Computed values

Ti₂PdAl₃ (R3̄m), with the lattice vectors of Zr₂PdAl₃ | HSE06 hybrid DFT | lowest optical phonon at the zone centre (negative if imaginary) 101.5 cm⁻¹
Cr₃WSb₈ (P422), (110) in-plane biaxial strain of -2.4% | DFT (PBEsol) | lowest optical phonon at the zone centre (negative if imaginary) 53.42 cm⁻¹